Calculations on Zr(Ti) (site 2 of 3) in rhombohedral Ti₇VC₄ (space group #160) (with 14.3% zirconium) with WC yield an average DOS within approximately ±0.4 eV of the Fermi level of 0.645 states/eV per atom.
Calculations on the (0001) surface of hexagonal magnesium boron nitride (space group #176) (slab thickness = 8.9 Å) with WC (remark: doubtful: it includes the strain energy of another functional's geometry) yield a surface formation energy of 0.7 J/m2.
Calculations on the (11-20) surface of AlBN2 (space group R3m) (4.3 Å film) with vdW-DF-cx yield an ionisation energy of 4.8 eV.
Calculations on the (0001) surface of rhombohedral Mn₃C₂ (space group #167) (slab thickness = 4.4 Å) with r²SCAN yield an average DOS within approximately ±0.2 eV of the Fermi level of 0.543 states/eV per atom, a spin polarization P close to the Fermi level of -90.30 % and a maximum spin magnetic moment on a single atom of 2.806 Bohr magnetons.
Calculations on rhombohedral Pb₂STe (space group #166) with r²SCAN yield a unit-cell parameter a of 4.422 Å and a unit-cell parameter c of 43.26 Å.
With r²SCAN, we obtain for Ge(N) in monoclinic LiBeN (space group #14) (substitution level 1/16) a cell spin magnetic moment of 1 Bohr magnetons and a maximum spin magnetic moment on a single atom of 0.178 Bohr magnetons.
With HSE06, we obtain for the (101) surface of tetragonal TiAu₂ (space group #139) (slab thickness = 9.5 Å) a net magnetization of 0.5 Bohr magnetons per atom.
Calculations on the (001) surface of alpha-cristobalite germanium oxide (slab thickness = 10.8 Å) with LDA (remark: doubtful: it includes the strain energy of another functional's geometry) yield a surface formation energy of 1.7 J/m2.
Calculations on the (100) surface of tetragonal MgGa₂GeN₄ (space group #121) (slab thickness = 9.2 Å) with r²SCAN yield an ionisation energy of 6.1 eV.
Calculations on monoclinic TiNb₃Al₈ (space group #8) with r²SCAN yield an average nearest-neighbor distance around Ti (CN = 12) of 2.837 Å and an average nearest-neighbor distance around Nb (CN = 12) of 2.848 Å.
Calculations on the (110) surface of tetragonal Fe₄NiAl₅ (space group #123) (slab thickness = 4.0 Å) with BEEF-vdW yield a net magnetization of 0.8 Bohr magnetons per atom.
Calculations on monoclinic Mn₃Fe₉Co₂Ni (space group #8) with MACE-MPA-0 (machine-learned potential) yield an enthalpy of formation of 0.1 eV atom⁻¹.